Simulation summary

## ordered Sc0.75Ga0.25N (C2/m), neutral Ga vacancy defect (Vac_Ga), 32-atom supercell
r²SCAN results
mean radial shift ⟨Δr⟩ of the defect's first neighbours (negative if inward): 0.147 Å
maximum change in position of a host atom: 0.162 Å

## wolframite-type MgMoO4 (P2/c)
GGA-PBEsol results
arithmetic mean of the Voigt and Reuss shear moduli: 38.40 GPa
E_VRH: 105.4 GPa
isotropic Poisson ratio (VRH): 0.372
longitudinal sound velocity vl (polycrystalline): 6.336 km/s
transverse sound velocity vt of the polycrystalline aggregate: 2.860 km/s

## MgTi2Ir2 (101) (P4/mbm), 10.9 Å thin film
BEEF-vdW results
calculated band gap: 0.00 eV

## hcp Ba (P63/mmc), (10-10) surface, 3.8 Å film
HSE results
calculated band gap: 0.00 eV
measured: bulk Ba (bcc, Im-3m): band gap 0 eV (a metal, no gap)

## CaLa3Pt2 (110) (Pmc21), 8.6 Å thin film
GGA-PBEsol results
density of states N(E) averaged over approximately EF ± 0.2 eV: 1.064 states/eV per atom

## W4IrCuAl10 (P4/mmm), neutral Ir-on-W antisite defect (Ir_W) (site 1 of 3), 32-atom supercell, referenced to the pure elements
PET-OMat-S (machine-learned potential) results
formation energy: -1.27 eV

## L21 ScNi2Ga
HSE12s results
calculated band gap: 0.00 eV

## Cu3Ge (P63/mmc), (10-10) surface, 13.6 Å film
HSE12s results
remark: doubtful: it includes the strain energy of another functional's geometry
surface energy: 1.05 J/m^2